amorphous In-Ga-Zn oxide (In:Ga:Zn = 4:2:3), O atom (bonded to 2 In and 2 Ga; 2.92 Å from the defect) at an O vacancy (charge +2; the missing O was bonded to 2 In and 2 Ga; nearest metals Ga at 2.3 Å, In at 2.3 Å, Ga at 2.6 Å, In at 2.6 Å and In at 3.4 Å) by DFT-r2SCAN (remark: such values missed their lab check; a learned potential made the glass) → quadrupole coupling C_Q of ¹⁷O 2.28 MHz, field-gradient asymmetry η 0.23
amorphous Ga-Zn oxide (Ga:Zn = 1:5), O atom (bonded to 1 Ga and 2 Zn; 3.43 Å from the defect) at interstitial H (charge -1; as a hydroxyl; nearest metals Zn at 2.2 Å, Ga at 2.3 Å, Zn at 2.5 Å, Zn at 2.6 Å and Zn at 2.7 Å) by HSE06 on r2SCAN geometries (remark: such values missed their lab check; a learned potential made the glass; metals trap two of the electrons, and in HSE06 such forms are almost never as stable as charge +1; includes a lasting rearrangement of the glass) → quadrupole coupling C_Q of ¹⁷O 4.26 MHz